DFT results

reaction Mo((CH3)3CN)2(N(CH3)2)2(g) + 8 SiHCl3(g) → MoSi2(s) + 6 SiCl4(g) + 2 CH3C(CH2)CH3(g) + 2 CH3NCH2(g) + 6 H2(g) + N2(g) | optB88-vdW//rev-vdW-DF2 (remark: this method missed its lab check, putting depositions too far uphill) | electronic reaction energy 3.10 eV | reaction free energy with each gas at 1 bar (200 °C) -2.42 eV | reaction free energy with each gas at 1 bar (300 °C) -3.37 eV | reaction free energy with each gas at 1 bar (400 °C) -4.34 eV
reaction NiCl2(g) + 15/4 SiH3Cl(g) → NiSi2(s) + 1/2 SiCl4(g) + 5/4 SiHCl3(g) + 5 H2(g) | rev-vdW-DF2 (remark: this method missed its lab check, putting depositions too far uphill) | electronic reaction energy -4.63 eV | reaction free energy with each gas at 1 bar (200 °C) -5.25 eV | reaction free energy with each gas at 1 bar (300 °C) -5.35 eV | reaction free energy with each gas at 1 bar (400 °C) -5.46 eV
the reaction Ru(CH2CHCH2)2(cod)(g) + 3/2 (CH3)3CNH2(g) → Ru(s) + 37/6 CH3CHCH2(g) + 3/2 HCN(g), cod: 1,5-cyclooctadiene | rev-vdW-DF2 (remark: this method missed its lab check, putting depositions too far uphill) | electronic reaction energy 3.78 eV | reaction free energy with each gas at 1 bar (200 °C) -1.68 eV | reaction free energy with each gas at 1 bar (300 °C) -2.70 eV | reaction free energy with each gas at 1 bar (400 °C) -3.72 eV
reaction RhCl(PF3)2(g) → Rh(s) + 2 PF3(g) + 1/2 Cl2(g) | RPBE//rev-vdW-DF2 (remark: this method missed its lab check, putting depositions too far uphill) | electronic reaction energy 0.99 eV | reaction free energy with each gas at 1 bar (200 °C) -0.13 eV | reaction free energy with each gas at 1 bar (300 °C) -0.34 eV | reaction free energy with each gas at 1 bar (400 °C) -0.54 eV
the reaction 2 Ru(dmbd)(CO)3(g) + Si3H8(g) → Ru2Si3(s) + 6 C2H2(g) + 6 CO(g) + 8 H2(g), dmbd: 2,3-dimethylbutadiene | optB88-vdW//rev-vdW-DF2 (remark: this method missed its lab check, putting depositions too far uphill) | electronic reaction energy 17.33 eV | reaction free energy with each gas at 1 bar (200 °C) 4.42 eV | reaction free energy with each gas at 1 bar (300 °C) 2.12 eV | reaction free energy with each gas at 1 bar (400 °C) -0.19 eV
reaction [NiCl2]2(g) + 4 SiHCl3(g) → Ni2Si(s) + 3 SiCl4(g) + 4 HCl(g) | r2SCAN+rVV10//rev-vdW-DF2 (remark: this method missed its lab check, putting depositions too far uphill) | electronic reaction energy -2.65 eV | reaction free energy with each gas at 1 bar (200 °C) -3.30 eV | reaction free energy with each gas at 1 bar (300 °C) -3.42 eV | reaction free energy with each gas at 1 bar (400 °C) -3.55 eV
Mo(CH$_2$CHCH$_2$)$_4$(g) + 6 N$_2$H$_4$(g) → Mo(s) + 12 HCN(g) + 16 H$_2$(g) | rev-vdW-DF2 (remark: this method missed its lab check, putting depositions too far uphill) | electronic reaction energy 13.72 eV | reaction free energy with each gas at 1 bar (200 °C) -4.62 eV | reaction free energy with each gas at 1 bar (300 °C) -7.56 eV | reaction free energy with each gas at 1 bar (400 °C) -10.55 eV
reaction 1/2 [IrCl3]2(g) → Ir(s) + 3/2 Cl2(g) | RPBE//rev-vdW-DF2 (remark: this method missed its lab check, putting depositions too far uphill) | electronic reaction energy 0.89 eV | reaction free energy with each gas at 1 bar (200 °C) 0.27 eV | reaction free energy with each gas at 1 bar (300 °C) 0.15 eV | reaction free energy with each gas at 1 bar (400 °C) 0.03 eV
reaction Sc(acac)3(g) + 3 [AlH(CH3)2]2(g) → Al3Sc(s) + 3 Al(acac)(CH3)2(g) + 6 CH4(g), acac: acetylacetonate | r2SCAN+rVV10//rev-vdW-DF2 (remark: this method missed its lab check, putting depositions too far uphill) | electronic reaction energy -4.23 eV | reaction free energy with each gas at 1 bar (200 °C) -6.45 eV | reaction free energy with each gas at 1 bar (300 °C) -6.97 eV | reaction free energy with each gas at 1 bar (400 °C) -7.48 eV
reaction 3 Al(CH3CH(CH2)CH3)3(g) + 4 Ti(CH3)Cl3(g) → Al3Ti(s) + 3 TiCl4(g) + 5/2 CH3CH(CH3)CH3(g) + 13/2 CH3C(CH2)CH3(g) + 4 CH4(g) | rev-vdW-DF2 (remark: this method missed its lab check, putting depositions too far uphill) | electronic reaction energy -1.55 eV | reaction free energy with each gas at 1 bar (200 °C) -7.56 eV | reaction free energy with each gas at 1 bar (300 °C) -8.74 eV | reaction free energy with each gas at 1 bar (400 °C) -9.90 eV
the reaction Ti(CH3CH(CH3)O)4(g) + Al(C2H5)3(g) → TiAl(s) + 2 CH3CH2CH3(g) + 2 CH3CHCH2(g) + C2H4(g) + 4 CO(g) + 11/2 H2(g) | optB88-vdW//rev-vdW-DF2 (remark: this method missed its lab check, putting depositions too far uphill) | electronic reaction energy 12.29 eV | reaction free energy with each gas at 1 bar (200 °C) 2.37 eV | reaction free energy with each gas at 1 bar (300 °C) 0.64 eV | reaction free energy with each gas at 1 bar (400 °C) -1.09 eV
the reaction 8 AlH3(N(CH3)3)(g) + TaBr5(g) → Al3Ta(s) + 5 AlH2Br(g) + 8 N(CH3)3(g) + 7 H2(g) | RPBE//rev-vdW-DF2 (remark: this method missed its lab check, putting depositions too far uphill) | electronic reaction energy -0.23 eV | reaction free energy with each gas at 1 bar (200 °C) -7.94 eV | reaction free energy with each gas at 1 bar (300 °C) -9.39 eV | reaction free energy with each gas at 1 bar (400 °C) -10.85 eV